Relaxed structures from a DFT study of the aqueous equilibrium [Ce(C2O4)2(H2O)4]⁻ + C2O4²⁻ ⇌ [Ce(C2O4)3(H2O)2]³⁻ + 2 H2O; ligand, in any protonation state: oxalate

They can include metastable forms and fragments. Learned potentials proposed many of the starting structures.

A dissolved species (6 C, 1 Ce, 4 H and 14 O atoms, charge -3, doublet), relaxed in B3LYP-D4 in a continuum of water:
25
pbc="F F F"
Ce 0.008 0.068 -0.038
O 0.869 -0.363 2.263
C 1.276 0.571 3.024
O 1.699 0.438 4.185
C 1.221 2.014 2.399
O 0.782 2.068 1.205
O 1.596 2.981 3.082
O 2.071 -0.944 -1.014
C 2.279 -2.199 -1.018
O 3.284 -2.77 -1.475
C 1.136 -3.076 -0.379
O 0.151 -2.428 0.096
O 1.265 -4.313 -0.38
O -1.889 1.585 -0.678
C -3.061 1.425 -0.215
O -4.053 2.129 -0.472
C -3.234 0.21 0.774
O -2.183 -0.479 0.976
O -4.349 0.005 1.281
O 0.962 1.685 -1.912
O -1.032 -0.904 -2.291
H 1.878 1.424 -2.101
H 1.022 2.606 -1.612
H -1.251 -0.216 -2.938
H -0.446 -1.516 -2.763

A dissolved species (6 C, 1 Ce, 2 H and 13 O atoms, charge -3, doublet), relaxed in B3LYP-D4 in a continuum of water:
22
pbc="F F F"
Ce -0.232 -0.028 0.085
O -1.919 -1.994 -3.661
C -1.281 -1.392 -2.783
O -1.656 -1.203 -1.581
C 0.128 -0.788 -3.149
O 0.726 -0.193 -2.196
O 0.554 -0.924 -4.307
O 0.452 4.457 -0.087
C 0.496 3.222 0.024
O -0.485 2.421 -0.118
C 1.872 2.537 0.371
O 1.839 1.266 0.447
O 2.87 3.254 0.544
O -0.132 -0.675 2.463
C 0.564 -1.66 2.873
O 0.702 -2.015 4.054
C 1.298 -2.475 1.743
O 1.133 -2.031 0.56
O 1.97 -3.468 2.062
O -2.722 0.255 0.873
H -3.34 0.545 0.183
H -2.838 0.889 1.598

A dissolved species (6 C, 1 Ce, 6 H and 15 O atoms, charge -3, doublet), relaxed in B3LYP-D4 in a continuum of water:
28
pbc="F F F"
Ce -0.137 -0.045 -0.058
O -2.578 0.507 -0.064
C -3.027 1.615 -0.493
O -4.219 1.97 -0.494
C -1.943 2.599 -1.072
O -0.747 2.172 -1.029
O -2.312 3.697 -1.522
O 1.163 0.108 -2.235
C 2.313 0.642 -2.299
O 3.015 0.751 -3.32
C 2.866 1.203 -0.935
O 2.103 1.044 0.068
O 3.983 1.748 -0.924
O -0.394 1.385 1.972
C -0.01 1.052 3.136
O -0.098 1.749 4.163
C 0.63 -0.381 3.25
O 0.683 -1.035 2.161
O 1.029 -0.774 4.36
O 1.541 -2.187 -0.213
O -1.143 -1.334 -2.198
O -1.493 -2.233 0.766
H 1.136 -2.975 -0.607
H 1.558 -2.363 0.744
H -0.37 -1.184 -2.771
H -1.215 -2.297 -2.111
H -0.95 -2.437 1.546
H -1.383 -2.997 0.179

A dissolved species (6 C, 1 Ce and 12 O atoms, charge -3, doublet), relaxed in B3LYP-D4 in a continuum of water:
19
pbc="F F F"
Ce 0.033 0.157 0.107
O 0.917 -0.391 -2.118
C 1.325 0.507 -2.926
O 1.755 0.316 -4.073
C 1.26 1.98 -2.372
O 0.81 2.089 -1.183
O 1.635 2.912 -3.098
O -1.858 1.006 1.408
C -3.07 0.725 1.125
O -4.071 1.109 1.746
C -3.262 -0.199 -0.137
O -2.183 -0.539 -0.725
O -4.411 -0.528 -0.468
O 0.625 -2.047 0.997
C 1.527 -2.202 1.886
O 1.895 -3.281 2.371
C 2.207 -0.871 2.383
O 1.775 0.194 1.829
O 3.091 -0.935 3.25

A dissolved species (6 C, 1 Ce, 4 H and 14 O atoms, charge -3, doublet), relaxed in B3LYP-D4 in a continuum of water:
25
pbc="F F F"
Ce -0.026 -0.035 0.007
O 1.477 -2.042 -0.051
C 2.401 -2.17 -0.914
O 3.18 -3.134 -1.013
C 2.541 -0.979 -1.937
O 1.705 -0.032 -1.789
O 3.433 -1.037 -2.801
O -1.179 1.413 -1.667
C -1.154 2.683 -1.6
O -1.686 3.468 -2.403
C -0.366 3.277 -0.373
O 0.166 2.415 0.399
O -0.312 4.509 -0.235
O -0.413 -0.745 2.366
C -1.576 -0.884 2.864
O -1.834 -1.213 4.034
C -2.768 -0.6 1.875
O -2.426 -0.262 0.698
O -3.932 -0.722 2.292
O -1.046 -1.754 -1.711
O 2.178 0.626 1.356
H -1.997 -1.905 -1.585
H 2.227 0.184 2.218
H -0.634 -2.625 -1.594
H 2.039 1.564 1.564

A dissolved species (6 C, 1 Ce, 6 H and 15 O atoms, charge -3, doublet), relaxed in B3LYP-D4 in a continuum of water:
28
pbc="F F F"
Ce -0.372 0.045 0.04
O -1.847 1.884 -0.807
C -2.522 1.771 -1.878
O -3.287 2.627 -2.355
C -2.344 0.405 -2.641
O -1.536 -0.416 -2.1
O -2.982 0.217 -3.69
O -0.732 -2.393 0.394
C -1.744 -2.843 1.019
O -2.004 -4.04 1.225
C -2.733 -1.747 1.567
O -3.756 -2.11 2.17
O -2.388 -0.543 1.338
O 1.536 -0.217 1.565
C 2.762 -0.508 1.73
O 3.211 -1.287 2.593
C 3.782 0.191 0.776
O 4.821 0.654 1.285
O 3.475 0.237 -0.458
O 1.427 -1.227 -1.383
O 1.291 1.841 -0.947
O -0.528 1.973 1.858
H 0.345 2.288 2.141
H 1.183 2.01 -1.895
H 1.482 -2.153 -1.104
H 2.26 -0.793 -1.05
H 2.16 1.384 -0.856
H -0.959 2.748 1.462

A dissolved species (6 C, 1 Ce, 2 H and 13 O atoms, charge -3, doublet), relaxed in B3LYP-D4 in a continuum of water:
22
pbc="F F F"
Ce -0.012 0.23 -0.058
O 0.231 0.367 -2.504
C -0.051 -0.608 -3.275
O 0.084 -0.626 -4.507
C -0.623 -1.886 -2.552
O -0.71 -1.797 -1.285
O -0.943 -2.868 -3.24
O 1.851 1.491 0.969
C 2.988 0.963 1.196
O 3.967 1.531 1.705
C 3.119 -0.548 0.773
O 2.065 -1.064 0.276
O 4.205 -1.125 0.943
O -0.702 -1.055 1.938
C -1.888 -1.024 2.402
O -2.304 -1.656 3.386
C -2.885 -0.082 1.626
O -2.376 0.556 0.65
O -4.066 -0.022 2.003
O -0.607 2.788 -0.416
H 0.076 3.39 -0.078
H -1.42 3.045 0.047

A dissolved species (6 C, 1 Ce and 12 O atoms, charge -3, doublet), relaxed in B3LYP-D4 in a continuum of water:
19
pbc="F F F"
Ce 0.008 0.08 -0.001
O 0.972 -0.376 -2.21
C 1.41 0.554 -2.966
O 1.917 0.406 -4.087
C 1.276 2.01 -2.378
O 0.741 2.077 -1.221
O 1.682 2.969 -3.05
O -1.798 1.134 1.28
C -3.024 0.822 1.115
O -3.988 1.31 1.721
C -3.287 -0.292 0.032
O -2.242 -0.741 -0.544
O -4.454 -0.651 -0.186
O 0.609 -2.109 0.935
C 1.484 -2.237 1.854
O 1.846 -3.301 2.375
C 2.138 -0.889 2.342
O 1.715 0.16 1.751
O 2.995 -0.926 3.237

A dissolved species with 12 outer waters (6 C, 1 Ce, 28 H and 26 O atoms, charge -3, doublet), relaxed in B3LYP-D4 in a continuum of water:
61
pbc="F F F"
Ce -0.175 -0.256 -0.321
O 1.172 -0.535 1.79
C 1.417 0.424 2.572
O 2.017 0.337 3.667
C 0.919 1.833 2.101
O 0.228 1.818 1.034
O 1.221 2.837 2.767
O 1.99 -1.347 -1.141
C 2.258 -2.56 -0.846
O 3.365 -3.103 -0.974
C 1.043 -3.387 -0.298
O -0.008 -2.724 -0.056
O 1.189 -4.615 -0.147
O -2.223 1.123 -0.742
C -3.079 1.329 0.173
O -3.917 2.248 0.187
C -3.017 0.317 1.37
O -2.03 -0.476 1.351
O -3.91 0.355 2.238
O 0.735 1.488 -2.04
O -1.058 -1.065 -2.677
H 1.718 1.445 -1.978
H 0.476 2.386 -1.733
H -1.555 -0.309 -3.071
H -0.248 -1.173 -3.233
O 4.297 -5.621 -0.31
H 5.243 -5.5 -0.475
H 3.895 -4.747 -0.527
O 2.819 -2.185 4.429
H 3.246 -2.053 5.288
H 2.531 -1.281 4.152
O 3.418 0.91 -1.676
H 3.087 0 -1.487
H 3.951 0.824 -2.481
O 2.53 2.103 5.704
H 2.268 3 5.451
H 2.31 1.553 4.916
O -2.855 4.272 -1.364
H -2.987 4.044 -2.297
H -3.311 3.549 -0.866
O 1.392 -1.294 -3.903
H 1.773 -1.24 -3.002
H 1.625 -0.45 -4.32
O -2.456 1.223 -3.422
H -1.821 1.857 -3.787
H -2.439 1.381 -2.446
O -2.501 -3.4 -2.323
H -3.147 -3.439 -3.043
H -2.004 -2.564 -2.482
O -0.157 3.824 -0.771
H -1.111 3.969 -0.97
H -0.134 3.167 -0.034
O -6.287 1.718 2.385
H -5.408 1.287 2.256
H -6.334 2.38 1.68
O -1.052 -6.011 0.622
H -0.783 -6.94 0.586
H -0.246 -5.506 0.351
O 0.769 5.307 1.524
H 0.913 4.455 1.998
H 0.437 5.015 0.651

A dissolved species with 12 outer waters (6 C, 1 Ce, 28 H and 26 O atoms, charge -3, doublet), relaxed in B3LYP-D4 in a continuum of water:
61
pbc="F F F"
Ce 0.483 0.497 -0.576
O 1.077 -0.079 1.824
C 1.134 0.801 2.736
O 1.415 0.589 3.93
C 0.806 2.268 2.279
O 0.497 2.381 1.047
O 0.859 3.187 3.106
O 2.932 -0.062 -0.856
C 3.374 -1.253 -0.804
O 4.564 -1.592 -0.913
C 2.279 -2.356 -0.585
O 1.081 -1.933 -0.585
O 2.629 -3.537 -0.428
O -1.733 1.628 -1.118
C -2.768 1.333 -0.456
O -3.797 2.039 -0.376
C -2.688 -0.027 0.319
O -1.554 -0.59 0.276
O -3.694 -0.459 0.91
O 1.083 2.523 -2.143
O -0.013 -0.411 -2.968
H 2.069 2.584 -2.145
H 0.739 3.328 -1.682
H -0.564 0.255 -3.431
H -0.541 -1.232 -2.882
O 3.815 2.273 -1.937
H 4.28 2.121 -2.774
H 3.665 1.373 -1.556
O 0.637 -4.716 1.193
H 1.285 -4.372 0.539
H -0.238 -4.699 0.738
O -2.872 4.628 -0.966
H -3.066 4.824 -1.895
H -3.249 3.73 -0.817
O -0.018 -2.506 2.782
H 0.409 -1.703 2.413
H 0.298 -3.256 2.226
O 5.813 -4.051 -0.965
H 6.72 -3.781 -1.169
H 5.305 -3.206 -0.931
O -1.165 2.031 -3.799
H -1.626 1.999 -2.934
H -0.272 2.323 -3.526
O -1.934 -4.494 0.098
H -1.728 -3.921 -0.671
H -2.286 -3.885 0.791
O -2.736 -2.819 2.179
H -1.805 -2.604 2.425
H -3.088 -1.998 1.766
O -0.059 4.502 -0.595
H -1.032 4.528 -0.738
H 0.076 3.851 0.132
O -6.147 1.768 1.041
H -5.287 1.8 0.559
H -6.567 2.617 0.843
O -0.955 -2.934 -2.064
H -0.177 -2.704 -1.497
H -0.63 -3.613 -2.675
O 1.762 2.193 6.126
H 1.595 3.119 5.898
H 1.608 1.703 5.284

A dissolved species with 12 outer waters (6 C, 1 Ce, 30 H and 27 O atoms, charge -3, doublet), relaxed in B3LYP-D4 in a continuum of water:
64
pbc="F F F"
Ce -0.08 -0.576 -0.023
O -2.512 0.17 -0.352
C -2.794 1.325 -0.802
O -3.935 1.793 -0.966
C -1.559 2.201 -1.194
O -0.459 1.591 -1.276
O -1.732 3.425 -1.396
O 1.447 -0.544 -2.056
C 2.567 0.053 -2.07
O 3.338 0.142 -3.044
C 2.976 0.721 -0.712
O 2.153 0.567 0.235
O 4.057 1.341 -0.647
O -0.5 1.279 1.664
C -0.006 1.27 2.821
O 0.039 2.25 3.603
C 0.584 -0.098 3.302
O 0.636 -0.999 2.408
O 0.936 -0.214 4.489
O 1.43 -2.708 0.005
O -1.13 -2.166 -1.88
O -1.666 -2.417 1.064
H 1.51 -3.237 -0.83
H 1.183 -3.344 0.692
H -0.847 -2.184 -2.809
H -2.111 -2.202 -1.871
H -1.179 -2.984 1.704
H -2.042 -3.022 0.407
O -3.616 5.013 -0.162
H -3.004 4.385 -0.612
H -4.429 4.504 -0.035
O 2.898 -1.026 -5.495
H 3.684 -1.565 -5.672
H 3.069 -0.608 -4.613
O 0.607 -2.692 5.719
H 0.793 -1.808 5.33
H 0.316 -3.202 4.939
O -0.754 4.64 2.556
H -0.417 5.309 3.171
H -0.472 3.771 2.942
O 1.343 2.723 5.971
H 1.696 1.897 6.333
H 0.895 2.451 5.134
O -5.967 -0.003 -1.62
H -5.31 0.674 -1.338
H -5.431 -0.82 -1.623
O 6.033 1.896 -2.459
H 5.272 1.643 -1.882
H 5.805 1.533 -3.328
O 1.702 -4.126 -2.312
H 1.371 -3.513 -3.018
H 1.099 -4.884 -2.332
O 0.808 -2.205 -4.04
H 1.044 -1.528 -3.351
H 1.437 -1.991 -4.762
O -0.038 -3.535 3.031
H 0.394 -2.66 2.86
H 0.615 -4.206 2.782
O 0.225 4.958 -0.048
H -0.403 4.435 -0.588
H -0.101 4.848 0.874
O -3.867 -1.958 -1.331
H -4.114 -2.597 -0.646
H -3.483 -1.187 -0.842

A dissolved species with 12 outer waters (6 C, 1 Ce, 30 H and 27 O atoms, charge -3, doublet), relaxed in B3LYP-D4 in a continuum of water:
64
pbc="F F F"
Ce -0.411 -0.521 -0.329
O -2.788 0.424 -0.012
C -3.107 1.587 -0.416
O -4.222 2.117 -0.273
C -1.966 2.37 -1.15
O -0.881 1.738 -1.302
O -2.197 3.535 -1.531
O 0.708 -0.395 -2.646
C 1.752 0.302 -2.837
O 2.307 0.511 -3.932
C 2.391 0.913 -1.545
O 1.899 0.504 -0.448
O 3.334 1.716 -1.666
O -0.296 1.112 1.624
C 0.433 0.902 2.629
O 0.656 1.717 3.554
C 1.1 -0.511 2.694
O 0.724 -1.314 1.79
O 1.935 -0.758 3.586
O 0.806 -2.873 -0.828
O -1.97 -1.627 -2.139
O -1.877 -2.356 0.961
H 0.779 -3.066 -1.789
H 1.752 -2.662 -0.62
H -1.634 -2.484 -2.441
H -2.844 -1.813 -1.722
H -1.307 -3.113 1.224
H -2.633 -2.715 0.467
O -4.248 -1.797 -0.611
H -5.121 -1.647 -1.002
H -3.937 -0.916 -0.294
O -0.494 4.2 3.277
H -0.084 3.306 3.376
H -0.205 4.691 4.06
O 2.288 -1.641 -5.721
H 1.793 -2.272 -5.163
H 2.281 -0.826 -5.17
O 3.29 -2.01 -0.059
H 2.928 -1.104 -0.02
H 3.383 -2.289 0.883
O -3.127 -0.518 2.684
H -2.656 -1.288 2.304
H -3.184 0.062 1.902
O -5.266 4.552 -1.027
H -6.168 4.461 -0.686
H -4.824 3.703 -0.787
O 2.114 1.616 5.875
H 1.626 1.557 5.02
H 2.593 0.776 5.935
O 0.257 -4.018 1.665
H 0.565 -3.127 1.946
H 0.48 -3.998 0.713
O -0.071 4.757 -2.773
H -0.402 5.631 -3.029
H -0.839 4.319 -2.327
O 3.486 -2.821 2.61
H 2.916 -2.131 3.033
H 2.948 -3.627 2.635
O 4.555 2.379 0.716
H 4.114 2.148 -0.139
H 5.444 2.665 0.461
O 0.689 -2.907 -3.667
H -0.145 -3.176 -4.082
H 0.578 -1.951 -3.442
